{"formula": "clean Ru(0001) vs. amorphous TiO2 with 4.1 OH/nm²", "case": "initial uptake of bis(ethylcyclopentadienyl)ruthenium after the inhibitor 3-hexyne (100 Pa; a layer with a one-molecule gap in each cell wherever it stays), precursor gas at 10 Pa", "xc": "transition-state theory on rev-vdW-DF2//r²SCAN+rVV10 (no better than guessing on published processes)", "remark": "this method missed its lab check on sticking probabilities; first steps on ideal surfaces, not a film's selectivity; one patch of a glass that a learned potential made; this approach missed its lab check on selectivity; uptake on Ru(0001) is rough; uptake on TiO2 is rough", "log10 of the uptake rate on Ru(0001) over that on TiO2 (150 °C)": 7.0, "log10 of the uptake rate on Ru(0001) over that on TiO2 (250 °C)": 4.7, "log10 of the uptake rate on Ru(0001) over that on TiO2 (350 °C)": 3.5}